First-principles data

Compound  Case  Functional  Remark  Result
amorphous In-Ga-Zn-O (In:Ga:Zn = 1:3:6)  O atom (bonded to 4 Zn; 3.21 Å from the defect) at interstitial H (charge +1; as a hydroxyl; nearest metals Zn at 2.2 Å, Zn at 2.4 Å, Zn at 2.4 Å, Ga at 2.6 Å and Zn at 2.8 Å)  r2SCAN  not checked against measurements; a learned potential made the glass; includes a lasting rearrangement of the glass; without the cell's charged background, about 0.2 eV higher per unit of positive charge; with the core hole its sign may differ  O 1s binding energy shift in the initial-state approximation, relative to the O mean in the pristine film 0.01 eV; O 1s binding energy shift in the initial-state approximation, relative to the same atom without the defect -0.15 eV
amorphous In-Ga-Zn-O (In:Ga:Zn = 10:1:1)  O atom (bonded to 3 In and 1 Zn; 2.51 Å from the defect) at an O vacancy (charge +2; the missing O was bonded to 3 In and 1 Zn; nearest metals Zn at 2.3 Å, In at 2.3 Å, In at 2.4 Å, In at 2.7 Å and Zn at 3.1 Å)  LAK on r2SCAN geometries  such values missed their lab check; a learned potential made the glass; the sign means little, as η is near 1  ¹⁷O quadrupole coupling constant (C_Q) -1.60 MHz